Calculated properties

formula	case	functional	remark	result
low-cristobalite SiO2(101) carrying 4.9 single (Q³) SiOH groups per 100 Å²	reaction O-InEt2* + NH3 → O-InEt(NH2)* + C2H6 (co-reactant's ligand exchange; following O-H* + InEt3 → O-InEt2* + C2H6; the grafted In is bonded to one O and one OH of the surface), cell area 1.63 nm²	HSE06-D3(BJ)//r2SCAN+rVV10 with a CCSD(T) cluster correction	r2SCAN+rVV10 missed its lab check on barriers; a lower path may exist	activation barrier (from the adsorbed state) 1.36 eV; transition-state energy (relative to the separated reactants) 0.54 eV; reverse barrier (from the adsorbed products) 1.38 eV
β-Si3N4(10-10) slab capped with 4.5 NH2/nm² and 4.5 NH/nm²	etch step (*N)Si(OH)3 + H2O(g) → *NH + Si(OH)4(g) (H2O breaking the last Si-N back bond; once the site has reacted with 2 H2O; the site also has a dative bond to *NH2), cell area 1.32 nm²	HSE06-D3(BJ)//r2SCAN+rVV10	r2SCAN+rVV10 missed its lab check on barriers; a barrierless path may exist; a higher saddle may lie on the way; a lower path may exist	activation barrier (from the adsorbed state) 1.26 eV; transition-state energy (relative to the separated reactants) 0.56 eV; reverse barrier (from the adsorbed products) 2.06 eV; overall barrier (largest rise from any state to a later one, desorption included) 1.44 eV
otherwise H-covered Ge(001) with a (2×1) reconstruction	reaction Ga(CH3)2* + H* → GaCH3* + CH4(g) (elimination from an adsorbed fragment; the group's CH3 leaves with the other site's H) at the two atoms of one dimer (Ge-Ga(CH3)2 and Ge-H), 2.56 nm² supercell	rev-vdW-DF2//r2SCAN+rVV10	not checked against measurements	activation barrier 1.61 eV; reverse barrier (from the adsorbed products) 1.29 eV
Si(111):H (1 H per top Si)	etch step (*Si)3Si(CH3) + H2O(g) → (*Si)2Si(CH3)(OH) + *SiH (H2O breaking the Si-Si back bond), cell area 1.15 nm²	HSE06-D3(BJ)//r2SCAN+rVV10	r2SCAN+rVV10 missed its lab check on barriers	activation barrier (from the adsorbed state) 2.17 eV; transition-state energy (relative to the separated reactants) 2.04 eV; reverse barrier 1.63 eV